Computed values

r²SCAN gives the (C<sub>O</sub>–Nb<sub>Hf</sub>) defect complex in monoclinic HfO<sub>2</sub> (charge +3, at a 3-fold site of O, C1 symmetry, local vibrational mode: the only one) (remark: the structure may be metastable in r2SCAN) a fraction of the mode's kinetic energy localized on the defect's C atom of 0.81, a normalized kinetic energy distribution (KED) weight in the mode for a neighboring O atom 1.49 Å away from the defect's C of 0.07, a normalized kinetic energy distribution (KED) weight in the mode for a neighboring O atom 1.50 Å away from the defect's C of 0.06 and a kinetic energy distribution (KED) fraction for one niobium atom 2.02 Å from the defect's carbon of 0.03.

optB88-vdW//rev-vdW-DF2 gives HCO_ad on the molybdenum (110) facet already bearing Cp ligands at a surface density of 2.3 nm⁻² (1.75 nm² cell) (remark: the same calculation in rev-vdW-DF2 missed its lab check on clean surfaces) a formation energy E<sub>f</sub> with respect to gaseous CH<sub>4</sub>, H<sub>2</sub>O and H<sub>2</sub> of 0.24 eV.

LAK + Boltzmann transport with a constant mean free path predicts that NaSi<sub>6</sub> (space group Cmcm, no. 63) (r2SCAN structure, axes a < b < c) (remark: the same calculation in r2SCAN missed its lab check; so anisotropic that a polycrystal's value can lie far from the mean) has an ordinary Hall coefficient for B ∥ a and ω<sub>cτ</sub> ≪ 1 at 295 K (R<sub>H</sub> < 0 for electrons) of -13.4 ×10⁻¹⁰ m³/C, an ordinary Hall effect (OHE) coefficient in a weak b-axis magnetic field at 295 K (negative for electrons) of -4.99 ×10⁻¹⁰ m³/C, a low-field ordinary R<sub>H</sub> (295 K, H ∥ c) of 0.177 ×10⁻¹⁰ m³/C and an ordinary ⟨R<sub>H</sub>⟩ (295 K, B → 0, orientation average) of -6.08 ×10⁻¹⁰ m³/C.

HSE gives the (H<sub>i</sub>–O<sub>i</sub>) defect complex in baddeleyite (ZrO<sub>2</sub>) (charge 0, spin 1/2, about C1 symmetry, nucleus: Zr with 8 O at 2.06 to 2.31 Å, 2.2 Å from the atom with the most spin) (remark: this charge is never the stable one) a ⁹¹Zr quadrupole coupling constant C<sub>Q</sub> of 20.3 MHz, an asymmetry of the EFG tensor of 0.81, a N↑ − N↓ in the atom's Voronoi cell of -0.009 electrons, a N<sub>s</sub>↑ − N<sub>s</sub>↓ in the atom's PAW sphere of -0.003 electrons, a spin-up minus spin-down p occupation in the atom's PAW sphere of -0.001 electrons and an integrated d spin density inside the atomic PAW sphere of -0.006 electrons.

HSE06-D3(BJ)//r2SCAN+rVV10 gives the reaction N-H* + ZrCl4 → N-ZrCl3* + HCl (first ligand exchange) on Si(100)-(2×1):NH<sub>2</sub>,H (1 NH<sub>2</sub> + 1 H per dimer, all NH<sub>2</sub> on one side of the row) (1.18 nm² cell) (remark: not checked against measurements) a reactant adsorption energy (negative if bound) of -1.98 eV, a reaction energy from separated reactants to separated products of -0.19 eV, a reaction energy from separated reactants to separated products at the most favorable site found of -0.29 eV, a net energy change for adsorption plus surface reaction, starting from separated reactants and excluding product desorption of -0.94 eV and a ΔE<sub>des</sub> (gaseous product) of 0.74 eV.

r2SCAN-D4//ωB97X-D3(BJ) predicts that gaseous Mo(C2Me2)(CO)4 (name: (2-butyne)tetracarbonylmolybdenum) (remark: not checked against measurements) has a vertical IP of 7.56 eV, an adiabatic ionisation potential (AIP) of 7.42 eV, an EA_v of 0.67 eV, an EA_adiab of 1.02 eV and a first VDE of the corresponding monoanion of 1.75 eV.

harmonic transition-state theory on r2SCAN+rVV10//rev-vdW-DF2 gives the reaction RuO(OH)* → RuO2* + H* on Al-terminated RuAl(100) (remark: the same calculation in rev-vdW-DF2 missed its lab check on barriers) a log10 of the rate constant of the forward reaction in s⁻¹ at 200 °C of 3.5, a log10 of the rate constant of the forward reaction in s⁻¹ at 300 °C of 5.1, a log10 of the rate constant of the forward reaction in s⁻¹ at 400 °C of 6.3 and a log10(k<sub>rev</sub>/s⁻¹) at 300 °C, per site at unit coverages of 5.9.

DD-PBE0 on HSE06 geometries gives H<sub>i</sub> in hexagonal GaN (charge 0, spin 1/2, about C3v symmetry) (remark: this charge is never the stable one) a total spin population on the Ga atoms of 0.06 electrons, a total spin population on the H atoms of 0.56 electrons and a total spin population on the N atoms of 0.39 electrons.

r²SCAN gives an O atom (bonded to 3 In and 1 Ga; 2.97 Å from the defect) at interstitial H (charge -1; as a hydroxyl; nearest metals Ga at 2.5 Å, Ga at 2.6 Å, Zn at 2.6 Å, In at 2.7 Å and Ga at 2.8 Å) in amorphous InGaZnO<sub>4</sub> generated with a cooling rate of 270 K/ps (remark: not checked against measurements; a learned potential made the glass; it may ionize in a larger cell; metals trap two of the electrons, and in HSE06 such forms are almost never as stable as charge +1; includes a lasting rearrangement of the glass; without the cell's charged background, about 0.2 eV higher per unit of positive charge; with the core hole its sign may differ) a ΔE<sub>B</sub>(O 1s, initial state) with respect to the pristine-film O average of 0.36 eV and an O 1s binding energy shift without final-state effects, relative to the same atom in the absence of the defect of 0.01 eV.

binary-encounter-Bethe (BEB) theory on Hartree-Fock orbitals with an ωB97M-V threshold predicts that gaseous TaHF (name: fluorohydridotantalum) (remark: not checked against measurements; Hartree-Fock's electronic state may differ from DFT's; a ground state's spin is unsure) has an ionization rate constant K<sub>iz</sub> for Maxwellian electrons at T<sub>e</sub> = 2 eV of 5.1e-16 m³/s, an ionization rate constant K<sub>iz</sub> for Maxwellian electrons at T<sub>e</sub> = 3 eV of 2.9e-15 m³/s, an ionization rate constant K<sub>iz</sub> for Maxwellian electrons at T<sub>e</sub> = 5 eV of 1.4e-14 m³/s and an ionization rate constant K<sub>iz</sub> for Maxwellian electrons at T<sub>e</sub> = 10 eV of 5.8e-14 m³/s.

r²SCAN gives a Zn atom (bonded to 4 O; 2.50 Å from the defect) at interstitial H (charge -1; as a hydroxyl; nearest metals In at 2.2 Å, Zn at 2.4 Å, Zn at 2.5 Å, In at 2.5 Å and In at 2.9 Å) in amorphous multicomponent oxide with In, Ga and Zn cations in a mole ratio of 5:1:6 (remark: such values missed their lab check; a learned potential made the glass; metals trap two of the electrons, and in HSE06 such forms are almost never as stable as charge +1; includes a lasting rearrangement of the glass) a ⁶⁷Zn quadrupolar coupling constant C_Q of 18.4 MHz and an asymmetry η<sub>Q</sub> of the quadrupole coupling tensor of 0.56.

scalar-relativistic r2SCAN gives an isolated Ar⁰–Rb⁰ atom pair (lowest electronic state found, the interaction energy over the bare nuclei's repulsion) (remark: not checked against measurements) a V(r)/[Z₁Z₂e²/(4πε₀r)] at a separation of 1.8 Å of 0.00200, a V(r)/[Z₁Z₂e²/(4πε₀r)] at a separation of 2 Å of 0.00116, a V(r)/[Z₁Z₂e²/(4πε₀r)] at a separation of 2.2 Å of 0.000652, a V(r)/[Z₁Z₂e²/(4πε₀r)] at a separation of 2.4 Å of 0.000358, a V(r)/[Z₁Z₂e²/(4πε₀r)] at a separation of 2.6 Å of 0.000194 and a V(r)/[Z₁Z₂e²/(4πε₀r)] at a separation of 2.8 Å of 0.000105.

transition-state theory on optB88-vdW//r2SCAN+rVV10 predicts that MoCl5 adsorbed on a full inhibitor layer of acetic acid (bound by AcOH + OH* → C2H3O2* + H2O; 3.4 per nm²), less one molecule per cell, on amorphous SiO2 with 4.1 OH per nm² (1.45 nm² cell, gas at 10 Pa) (remark: not checked against measurements; one patch of a glass that a learned potential made; the slab has a lower form; with estimated vibrations) has a log10 of the equilibrium fractional coverage by the intact molecule at 400 °C, ignoring reactions of -5.1.

r2SCAN ΔSCF gives an O atom (bonded to 1 H at 0.97 Å, 1 Ti at 2.20 Å and 2 Hf at 2.33 to 2.35 Å; bonded to the added H; 2.1 Å into the amorphous HfO2 from the electrode's outer plane) at H on O's site (2.6 Å into the amorphous HfO2 from the electrode's outer plane) in a stack of TiN(001)/a-HfO<sub>2</sub>/TiN(001) (+5.2 O/nm²) (remark: atoms' shifts narrowly missed their lab check; one small model of the interface; the stack has a lower, rebuilt form; atoms move off their sites) a defect-induced shift in the O 1s binding energy of the same atom of 2.20 eV.

r²SCAN gives P replacing Cu at the (112)[1-10] STGB in θ-CuAl<sub>2</sub> (substituting on the most open Cu site, one solute atom per 0.83 nm²) (remark: not checked against measurements) a bulk-to-segregation-site energy difference for the solute, substitutional in bulk CuAl<sub>2</sub> as reference (negative = exothermic segregation) of -0.09 eV.

r2SCAN+rVV10//rev-vdW-DF2 predicts that H2 adsorbed on Al/Sc-terminated Al3Sc(111) precovered with 13.8 Al per nm² (1.16 nm² cell) (remark: the same calculation in rev-vdW-DF2 missed its lab check on clean surfaces; it binds differently on the clean surface) has a change in adsorption energy relative to the clean surface (positive = weaker binding) of 0.26 eV.

scalar-relativistic CCSD(T) gives an isolated Zr⁰–Mo⁰ atom pair (lowest electronic state found, head-on collision, by centre-of-mass energy) (remark: not checked against measurements) a closest-approach distance at 10 eV of 1.508 Å, a closest-approach distance at 30 eV of 1.344 Å, a closest-approach distance at 100 eV of 1.121 Å, a closest-approach distance at 300 eV of 0.905 Å and a closest-approach distance at 1000 eV of 0.661 Å.

HSE06-D3(BJ)//r2SCAN+rVV10 gives a neutral Pb atom on Si's site in Cl-terminated Si(001)-(2×1) (2.36 nm² cell) (remark: r2SCAN+rVV10 missed its lab check) a ΔE(9→6), negative when favorable of -0.02 eV.

ωB97M-V//ωB97X-D3(BJ) gives gaseous ReBr5 (name: rhenium pentabromide) a proportion of Re 5d character in the vertically ionised molecular orbital of 52 %, a proportion of Br 4p character in the vertically ionised molecular orbital of 47 % and a hole-orbital RMS radius (vertical ionisation) of 2.0 Å.

rev-vdW-DF2 gives the band of the scissor of NH2 bonded to Si (9 modes per cell) on (0001) surface of β-Si<sub>3</sub>N<sub>4</sub> bearing 6.0 NH<sub>2</sub> and 6.0 NH per square nanometer (1.5 nm² cell) (remark: such values missed their lab check in r2SCAN+rVV10) an intensity-weighted centroid of the harmonic frequencies of 1490 1/cm.

r²SCAN gives an O atom (bonded to 2 In and 1 Zn; 3.54 Å from the defect) at interstitial H (charge -1; as H on metal; nearest metals Zn at 1.8 Å, In at 1.8 Å, Zn at 3.0 Å, Ga at 3.0 Å and In at 3.0 Å) in amorphous multicomponent oxide with In, Ga and Zn cations in a mole ratio of 2:1:2 (remark: not checked against measurements; a learned potential made the glass; usually not the lowest form at this charge; includes a lasting rearrangement of the glass; without the cell's charged background, about 0.2 eV higher per unit of positive charge; with the core hole its sign may differ) a ΔE<sub>B</sub>(O 1s, initial state) with respect to the pristine-film O average of -0.66 eV and an O 1s binding energy shift without final-state effects, relative to the same atom in the absence of the defect of 0.24 eV.

PBE0-D3(BJ)/SMD//B3LYP-D4 predicts that H<sub>3</sub>O⁺-promoted hydrolysis of the Si–O bond in the Zr silicate model cluster Si(OH)<sub>3</sub>-OZr(OH)<sub>3</sub> in water (3 further explicit waters, etchant at 1 mol/L, associative path) (remark: this method missed its lab check; in ωB97M-V/SMD it lies below a neighboring minimum, so is no barrier from that side; includes the metal's uptake of water; the metal may hold too few waters; forms with a further bridge, which can be much lower, were left out) has a G(TS2) − G(separated reactants) for H transfer at 25 °C of 19.9 kJ/mol.

PBEsol on r2SCAN+rVV10 geometries predicts that the Rh(111)/Pca2_1-Hf<sub>0.5</sub>Zr<sub>0.5</sub>O<sub>2</sub>(111)/Rh(111) junction in short circuit (6 cation planes thick, ordered alloy, fcc Rh strained to fit the film, abrupt single-domain model, polarization counted from cubic fluorite, polarized from bottom to top, with one O vacancy just under cation plane 6 from the bottom (by its place in the cubic fluorite), on a site that is threefold in the bulk, one per 45 Å², neutral cell) (remark: not checked against measurements) has a vacancy formation energy E<sub>f</sub> (O<sub>2</sub> reference at 0 K, no correction) of 4.39 eV.

RPBE//rev-vdW-DF2 gives CH<sub>3</sub>NH<sub>2</sub> adsorbed on TiN(100) exposing both N and Ti atoms (remark: the same calculation in rev-vdW-DF2 missed its lab check) an adsorption energy, with more negative values meaning stronger binding of -0.36 eV and a formation energy E<sub>f</sub> with respect to gaseous CH<sub>4</sub>, NH<sub>3</sub> and H<sub>2</sub> of 0.80 eV.

CCSD(T)//ωB97X-D3(BJ) predicts that the gas-phase dissociative ionization e⁻ + BMe(OH) → BMe + OH⁺ + 2 e⁻ (remark: not checked against measurements) has a 0 K thermochemical threshold energy of 17.98 eV.

r2SCAN+rVV10 gives Hf<sub>0.5</sub>Zr<sub>0.5</sub>O<sub>2</sub>, antipolar o-phase (Pbca), Al on 6.25% of cation sites, 1.56% of O sites vacant for charge compensation and another 1.56% of O sites vacant without compensation (stress-free, one quasi-random Hf15Zr15Al2O62 cell) an ECN of O of 3.3 and an average bond length of O of 2.115 Å.

CCSD(T)//ωB97X-D3(BJ) predicts that the gas-phase dissociative ionization e⁻ + SiF3(SMe) → SiF2(SMe)⁺ + F + 2 e⁻ (remark: not checked against measurements) has a 0 K thermochemical threshold energy of 14.44 eV.

r²SCAN gives a Ga atom (bonded to 4 O; 3.96 Å from the defect) at interstitial H (charge -1; as a hydroxyl; nearest metals Ga at 2.3 Å, Zn at 2.6 Å, Ga at 2.7 Å, Zn at 2.9 Å and Zn at 3.3 Å) in amorphous multicomponent oxide with In, Ga and Zn cations in a mole ratio of 1:3:2 (remark: not checked against measurements; a learned potential made the glass; metals trap two of the electrons, and in HSE06 such forms are almost never as stable as charge +1; without the cell's charged background, about 0.2 eV higher per unit of positive charge; with the core hole its sign may differ) a ΔE<sub>B</sub>(Ga 1s, initial state) with respect to the pristine-film Ga average of -0.39 eV and a Ga 1s binding energy shift without final-state effects, relative to the same atom in the absence of the defect of -0.34 eV.

ωB97M-V//r2SCAN+rVV10 with a CCSD(T) cluster correction predicts that the reaction SiHCl(g) + H* → SiH2Cl* (insertion in a surface bond) at a surface C atom on hydrogen-terminated 4H-SiC(000-1) surface (0.98 nm² cell) (remark: not checked against measurements) has an E<sub>a</sub> (relative to the adsorbed state) of 1.10 eV, a transition-state energy relative to the separated reactants of 0.77 eV, an activation energy of the reverse reaction of 3.32 eV and an overall energy barrier (largest rise from any state to a later one) of 1.10 eV.

TASK on r2SCAN geometries predicts that β-Ga2O3 (C2/m) with La on 4.17% of the Ga sites (1.6×10²¹ cm⁻³) (periodic array of neutral dopants, site beside 6 O, at the undoped r2SCAN lattice, site symmetry m, no spin-orbit coupling) (remark: not checked against measurements) has an Ω<sub>cell</sub> × rms electron–dopant matrix element M<sub>kk</sub>′ for k and k′ 0.67 Å⁻¹ apart at 1.21 eV from the band edge of 47 eV Å³.

ωB97M-V//ωB97X-D3(BJ) predicts that the gas-phase dissociation GaCl3(SMe2)⁺ (in loosely held pieces) → GaCl3 + Me2S⁺ (remark: not checked against measurements) has an energy change on dissociation at 0 K of 0.39 eV.

RPBE gives a single Mo adatom on one layer of pseudomorphic Ir on Ru(0001) (remark: not checked against measurements; the added element's arrangement is assumed) an adatom migration barrier for hopping in the most favourable direction of 0.591 eV.